Simulation summary

formula  symmetry  case  functional  remark  largest atomic spin magnetic moment [Bohr magnetons]
Mn2AsPSe6  -  free-standing 2D crystal  PBEsol  -  3.642
cupric chromate  -  free-standing 2D crystal  RPBE  doubtful  0.426
EuSrO2  P2/m  -  HSE06  -  6.761
NiVAsO6  Cc  -  RPBE  -  1.546